{"compound": "CoFe3N4", "space_group": "P-43m, no. 215", "system": "+0.5% equibiaxial strain in (001)", "method": "OFR2", "average volume per atom [A^3/atom]": 9.3}
{"compound": "TaZr4N4", "space_group": "I4/m, no. 87", "method": "DFT-PBEsol", "reflectivity R(λ = 589 nm) [%]": 61.90, "index of refraction n for 589 nm light": 2.795, "extinction coefficient k at 589 nm": 3.866, "index of refraction n for 193 nm light": 2.273, "extinction coefficient k at 193 nm": 1.662}
{"compound": "La3CuGeS7", "space_group": "P63", "method": "DFT-PBEsol", "density [g/cm³]": 4.899, "nearest-neighbor distance averaged over all atoms [Å]": 2.380, "lattice constant a [Å]": 10.23, "lattice constant c [Å]": 5.818, "mean bond length between the Ge site and its 4 nearest neighbours [Å]": 2.222, "measured": "a = 10.294 Å (hexagonal)"}
{"compound": "Ag4Au4Ge", "space_group": "I4/mmm, no. 139", "method": "DFT (LDA)", "calculated band gap E_g [eV]": 0.00}
{"compound": "2H-NiSrO3", "method": "r²SCAN+rVV10", "CBM effective mass [m0]": 1.33}
{"compound": "GaSb", "space_group": "Cmcm, no. 63", "method": "DFT (LDA)", "remark": "doubtful: it includes the strain energy of another functional's geometry", "energy difference ΔE with respect to the wurtzite phase [meV per atom]": 122.3}
{"compound": "Cu6Co", "space_group": "R-3m, no. 166", "method": "EAM (force field)", "incompressibility [GPa]": 136}
{"compound": "ZrHfGe2O8", "space_group": "C2/m, no. 12", "method": "DFT-PBEsol", "S-wave velocity of the polycrystalline material [km/s]": 4.042, "elastic-constant Debye temperature T_D [K]": 602.9}
{"compound": "Pd5PbAs", "space_group": "P4/mmm", "system": "-2.4% biaxial strain in the (001) plane", "method": "DFT (LDA)", "remark": "doubtful", "N(E) within ~0.2 eV of E_F [states/eV per atom]": 0.336, "strain energy per atom [meV per atom]": 12.86}
{"compound": "K4CuBr5", "space_group": "R3m", "method": "DFT (LDA)", "remark": "doubtful: it relaxed to a cell whose proportions differ from the given one's by over 8%", "formation energy per atom [eV per atom]": -1.63}
{"compound": "BiSbOS2", "space_group": "Cmc2_1, no. 36", "method": "DFT-HSE06", "remark": "doubtful: it includes the strain energy of another functional's geometry", "formation energy per atom [eV per atom]": -0.54}
{"compound": "CSe2", "space_group": "Pa-3, no. 205", "system": "4 GPa", "method": "DFT-HSE06", "remark": "doubtful: it includes the strain energy of another functional's geometry", "enthalpy relative to the P42/mnm phase [meV per atom]": -16.13}